Simulation summary

Formula; Space group; Functional; Remark; Volume scaling exponent of the magnetic moment; Bulk modulus (K) [GPa]
DyMn6Ge6; P6/mmm; r²SCAN; 4f moments left out; 1.02; 133
Zr₃Cr₂Ga₆; Pmmn, No. 59; r²SCAN; -; 1.02; 107